Simulation summary

crystal; symmetry; case; method; result
Hf3CoNi2Si3; P3m1, No. 156; +1.5% uniaxial strain along [0001]; GGA-PBEsol; atomic volume 16.0 Å^3/atom
Sn3Ge5Se2Te6; Cm, No. 8; -; PET-OMat-S (machine-learned potential); "arithmetic mean of the Voigt and Reuss shear moduli 16.51 GPa; E_Hill 41.54 GPa; isotropic Poisson ratio (VRH) 0.258; longitudinal wave velocity of the polycrystalline aggregate 2.946 km s⁻¹; S-wave velocity of the polycrystalline material 1.682 km s⁻¹; Debye temperature ΘD from the average sound velocity 180.7 K"